DFT results

| formula | system | functional | remark | result |
|---|---|---|---|---|
| unpassivated Si(100) reconstructed into asymmetric dimers with p(2×2) periodicity | band of the symmetric C-H stretch of CH3 bonded to N (the lower in wavenumber of 2 such; 3 modes per cell) at the reacting site after the step Hf(NEtMe)4 → Hf(NEtMe)3* + NEtMe*, 1.2 nm² cell | rev-vdW-DF2 | not checked against measurements; the product may have lower forms | IR band intensity per simulation cell (electric field along the surface normal) 41 km/mol |
| amorphous SiO2 surface with 4.1 OH groups per nm² | band of the O-H stretch of hydrogen-bonded OH bonded to Si (the lower in wavenumber of 2 such; one mode per cell) at the reacting site before the step O-H* + Hf(NEtMe)4 → O-Hf(NEtMe)3* + HNEtMe, 1.5 nm² cell | DFT (PBEsol) | not checked against measurements; one small patch, and a learned potential made the glass | IR band intensity per simulation cell (electric field along the surface normal) 0.1 km/mol |
| amorphous Si3N4 with 4.3 F and 4.3 NH per nm² | band of the bend of NH bonded to two Si (the lower in wavenumber of 2 such; one mode per cell), 1.2 nm² cell | DFT (PBEsol) | not checked against measurements; one small patch, and a learned potential made the glass; rough, from few k-points | per-cell infrared absorption intensity summed over x and y in the surface plane 140 km/mol |
| bare Ru(0001) | band of the bend of CH bonded to two C and Ru (mixed with the bend of NH bonded to C and Ru; C-C stretch of CH bonded to two C and Ru; the 4th highest in wavenumber of 7 such; 3 modes per cell) at the reacting site after the step aniline → NHPh* + H* (aniline dissociates at a bond to H), 1.0 nm² cell | rev-vdW-DF2 | not checked against measurements; the product may have lower forms | IR band intensity per simulation cell (electric field along the surface normal) 0.7 km/mol |
| AlN(10-10), with one NH2 on each top Al and one H on each top N | band of the antisymmetric N-C stretch of CH3 bonded to N (mixed with the skeletal bend at Hf bonded to five N; 2 modes per cell) at the reacting site after the step N-H* + Hf(NMe2)4 → N-Hf(NMe2)3* + HNMe2, 0.9 nm² cell | r²SCAN+rVV10 | not checked against measurements; noisy force constants; the product may have lower forms | IR band intensity per simulation cell (electric field along the surface normal) 17 km/mol |
| Ge(100)-(2×1) with coadsorbed OH and H (one pair per dimer, all OH along one edge of the dimer row) | band of the torsion of OH bonded to Ge (2 modes per cell), 1.3 nm² cell | rev-vdW-DF2 | not checked against measurements | IR band intensity per simulation cell (electric field along the surface normal) 12 km/mol |
| OH-covered monoclinic HfO2(-111) (2.3 terminal OH nm⁻², 2.3 bridging OH nm⁻²) | band of the skeletal bend at C bonded to two C and N (mixed with the skeletal bend at CH bonded to two C; the 2nd highest in wavenumber of 4 such; one mode per cell) at the reacting site after the step OH* + aniline → NHPh* + H2O, 1.3 nm² cell | DFT (PBEsol) | not checked against measurements; the product may have lower forms | IR band intensity per simulation cell (electric field along the surface normal) 14 km/mol |
| bare α-Al2O3(0001) | band of the Hf-Cl stretch of Cl bonded to Hf (one mode per cell) at the reacting site after the step HfCl4 → HfCl3* + Cl*, 1.4 nm² cell | DFT (PBEsol) | not checked against measurements; the product may have lower forms; less sure, as it couples to atoms that were held | IR band intensity per simulation cell (electric field along the surface normal) 14 km/mol |
| OH-functionalized 4H-SiC(0001) with one group per top-layer Si atom | band of the O-H stretch of hydrogen-bonded OH bonded to Si (3 modes per cell) at the reacting site before the step O-H* + SiMe3(NMe2) → O-SiMe3* + HNMe2, 1.0 nm² cell | r²SCAN+rVV10 | not checked against measurements; an idealized termination | IR band intensity per simulation cell (electric field along the surface normal) 34 km/mol |
| hydroxylated MgO(111), with 13.1 bridging OH per nm² | band of the Si-O stretch of O bonded to three Mg and Si (one mode per cell) at the reacting site after the step O-H* + SiMe3(NMe2) → O-SiMe3* + HNMe2, 0.9 nm² cell | DFT (PBEsol) | not checked against measurements; the product may have lower forms; rough, from few k-points | per-cell infrared absorption intensity summed over x and y in the surface plane 0.0 km/mol |
| clean Si0.5Ge0.5(001)-2×1 | band of the rock of SiH3 bonded to Si (mixed with the motion of the slab's own bonds; 2 modes per cell) at the reacting site after the step SiH4(g) → SiH3* + H* (at the two atoms of one dimer (bare Si and bare Si)), 2.5 nm² cell | rev-vdW-DF2 | not checked against measurements; the product may have lower forms | IR band intensity per simulation cell (electric field along the surface normal) 1.3 km/mol |